Computed values

HSE06 run on NbIr (P2/m) finished: D(E) averaged from about 0.2 eV below to about 0.2 eV above EF = 0.744 states/eV per atom